With HSE06 on r2SCAN geometries, we obtain for a Zn atom (bonded to 4 O at 1.91 to 2.07 Å) in InGaZnO4 with an amorphous structure (defect-free, quenched sample 8) (remark: such values missed their lab check; a learned potential made the glass) a ⁶⁷Zn quadrupolar coupling constant C_Q of 33.1 MHz.